{"formula": "CaGeN2", "sg": "Pna21", "xc": "DFT (r2SCAN)", "upper limit on the intrinsic ferroelectric switching field Esw [MV/cm]": 38.4}